DFT results

compound & space group & case & functional & result \\
\hline
Mg5SSeTe3 & R3m, rhombohedral & +1.6% [0001] uniaxial strain, lateral dimensions fixed & DFT (r2SCAN) & average nearest-neighbour interatomic distance 2.640 Å; smallest first-neighbour distance of sulfur 2.463 Å; maximum first-shell S–neighbour separation r$_{max}$ 2.612 Å \\
cubic NaScOsH$_6$ & F$\bar{4}$3m & on the lattice of NaLaOsH6 & DFT (r2SCAN) & average nearest-neighbour interatomic distance 1.913 Å; ⟨d$_{NN}$⟩ (Sc site, 12-fold coordination) 2.593 Å \\